First-principles data

surface reaction CpH(ads) → Cp(ads) + H(ads) on TiN(100) with N/Ti termination by harmonic transition-state theory on rev-vdW-DF2 (remark: this method missed its lab check on barriers) -> log₁₀ of the forward rate constant kf (s⁻¹) at 200 °C 7.6, log₁₀ of the forward rate constant kf (s⁻¹) at 300 °C 8.4, log₁₀ of the forward rate constant kf (s⁻¹) at 400 °C 9.1, log₁₀(k_−1/s⁻¹), reverse step, per site with θ = 1 for each reacting adsorbate, T = 300 °C 5.0, log10 of the reactive uptake coefficient per gas-surface collision at T = 300 °C -2.3
CF2C(O)CC(CF)O* → CF2C(O)CCO* + CF* on Cu(111) by harmonic transition-state theory on rev-vdW-DF2 (remark: this method missed its lab check on barriers) -> log₁₀ of the forward rate constant kf (s⁻¹) at 200 °C 3.5, log₁₀ of the forward rate constant kf (s⁻¹) at 300 °C 5.2, log₁₀ of the forward rate constant kf (s⁻¹) at 400 °C 6.3, log₁₀(k_−1/s⁻¹), reverse step, per site with θ = 1 for each reacting adsorbate, T = 300 °C 4.2
the reaction Ru(tmm)(CO)3* → Ru(CO)3* + tmm* on Ru(0001) precovered with 3.8 NH per nm², 1.59 nm² cell, tmm: trimethylenemethane by harmonic transition-state theory on optB88-vdW//rev-vdW-DF2 (remark: the same calculation in rev-vdW-DF2 missed its lab check on clean surfaces' barriers; an adsorbed state may be short-lived; the barrier may be too high, as the path starts above the reactants' lowest state; DFT didn't follow the whole path; may be too fast, as any rise to the separated fragments isn't counted) -> log₁₀ of the forward rate constant kf (s⁻¹) at 200 °C 4.2, log₁₀ of the forward rate constant kf (s⁻¹) at 300 °C 5.8, log₁₀ of the forward rate constant kf (s⁻¹) at 400 °C 6.9
reaction MoCl4* + Si* → MoCl3* + SiCl* on Si-terminated hexagonal MoSi2(10-11) by harmonic transition-state theory on optB88-vdW//rev-vdW-DF2 (remark: the same calculation in rev-vdW-DF2 missed its lab check on barriers; the surface itself rearranges) -> log10 of the site-normalized forward rate constant in s⁻¹ at unit coverages, 200 °C 9.2, log10 of the site-normalized forward rate constant in s⁻¹ at unit coverages, 300 °C 9.8, log10 of the site-normalized forward rate constant in s⁻¹ at unit coverages, 400 °C 10.2, log₁₀(k_−1/s⁻¹), reverse step, per site with θ = 1 for each reacting adsorbate, T = 300 °C 2.0